Computed values

At the AM05 level, a (11$\bar{2}$0)-oriented rhombohedral LiVO$_{2}$ surface (No. 166) (d$_{slab}$ = 4.1 Å) shows an E$_{surf}$ of 1.53 J/m2.
At the r2SCAN level, orthorhombic KNaTaNbO$_{6}$ (No. 47) shows a theoretical bandgap of 2.20 eV.
According to HSEsol, monoclinic HfSnS$_{4}$ (No. 10) has a theoretical bandgap of 0.73 eV.
At the r2SCAN level, a $\mathrm{Si_{Sb}}$ center in trigonal In$_{3}$P$_{2}$Sb (No. 156) (1/4 substitution) shows a lattice constant a of 4.270 angstrom, a unit-cell edge length c of 10.64 angstrom, a ⟨d⟩ from the doped site to its 4 NNs of 2.565 angstrom and a relative change in volume per atom of -2.519 %.
At the PBE0@PBE level, a $\mathrm{Ta_{Nb}}$ center (site 1 of 2) in rhombohedral NaLiNb$_{2}$O$_{6}$ (No. 146) (1/8 substitution) shows a theoretical maximum gap around the Fermi energy of 5.823 eV and a theoretical HOMO-LUMO gap of 5.823 eV.
At the rev-vdW-DF2 level, a two-dimensional structure of trigonal chromium antimony trisulfide (CrSbS$_{3}$) (No. 156) (2 layers thick) shows an energy of cleavage of 0.33 J/m2.
At the LDA level, orthorhombic MgHf$_{2}$O$_{5}$ (No. 63) shows a theoretical E$_{g}$ (direct) of 4.844 eV.
At the PBEsol level, PbCdSSe (R3m) shows an enthalpy of formation of -0.46 eV per atom.
According to HSE06@PBE, a (100)-oriented orthorhombic BAl$_{2}$As$_{2}$Sb surface (No. 44) (d$_{slab}$ = 7.8 Å) has a theoretical bandgap of 1.38 eV.
According to PBE, a $\mathrm{Fe_{Cr}}$ center in rhombohedral perovskite lanthanum chromite (1/6 substitution) has an energy of substitution of 1.81 eV.
According to HSE06@PBE, the (100) face of monoclinic HZO (HfZrO$_{4}$) (No. 4) (d$_{slab}$ = 15.3 Å) has a theoretical E$_{g}$ (direct) of 5.368 eV.
According to PBE, cubic Na$_{7}$W (No. 200) has an average volume per atom of 29.3 A^3/atom.
According to PBE, orthorhombic Li$_{3}$AgAuF$_{5}$ (No. 44) (remark: doubtful: it includes the strain energy of another functional's geometry) has an alloy formation enthalpy from the Immm parent compounds Li$_{3}$Ag$_{2}$F$_{5}$ and Li$_{3}$Au$_{2}$F$_{5}$ of 23.91 meV per atom.
At the PBE+D3(BJ) level, MgSn3O4 (Amm2) shows a lattice constant a of 3.895 angstrom, a lattice parameter b of 7.511 angstrom, a unit-cell edge length c of 9.396 angstrom, a calculated density of 5.369 g/cm³, an average distance from each atom to its closest neighbor of 2.107 angstrom and a mean interlayer distance of 4.698 angstrom.
At the PBE+D3(BJ) level, TaIrS4 (Pmn21) shows an average volume per atom of 18.6 A^3/atom.
At the PBE+D3(BJ) level, the (010) face of monoclinic silica (SiO$_{2}$) (No. 9) (d$_{slab}$ = 4.4 Å) shows an electron affinity χ of 2.98 eV. Experimentally, SiO2 (phase not stated) has an electron affinity of 0.9 eV.
At the PBE+D3(BJ) level, a (100)-oriented orthorhombic Ga$_{2}$AlAsSb$_{2}$ surface (No. 44) (d$_{slab}$ = 8.6 Å) shows a valence band maximum below the vacuum level of 4.64 eV.
According to r2SCAN, a (10$\bar{1}$0)-oriented trigonal AgAl surface (No. 164) (d$_{slab}$ = 5.1 Å) (remark: doubtful: it includes the strain energy of another functional's geometry) has an E$_{surf}$ of 0.76 J/m2.
According to PBEsol, a neutral $\mathrm{V_{Sb}}$ center in rhombohedral Al$_{2}$AsSb (No. 160) (calculated in a cell of 28 atoms) has a mean radial displacement of the defect's first coordination shell (positive outward) of -0.306 angstrom and a max. displacement of host atoms of 0.635 angstrom.
At the r2SCAN level, tetragonal Y$_{2}$ScInN$_{4}$ (No. 119) shows an electron band mass of 0.35 m0.
At the MACE-MPA-0 (machine-learned potential) level, a neutral $\mathrm{V_{Cd}}$ center in spinel cadmium aluminum selenide (pure-element reservoirs, 28-atom supercell) shows a formation enthalpy of 1.86 eV.
According to PBE+D3(BJ), orthorhombic Sn$_{2}$S$_{3}$Se (No. 26) has an enthalpy of formation of -0.48 eV per atom.
According to LDA, a $\mathrm{Co_{Pt}}$ center in fluorite-type PtGa$_{2}$ (1/8 substitution) (remark: doubtful) has a density of electronic states g(E) within roughly 0.4 eV on either side of the Fermi level of 0.462 states/eV per atom.
According to MACE-MPA-0 (machine-learned potential), a neutral $\mathrm{V_{N}}$ center (site 2 of 2) in orthorhombic Ti$_{4}$CN$_{3}$ (No. 65) (pure-element reservoirs, 32-atom supercell) has a formation enthalpy of 2.66 eV.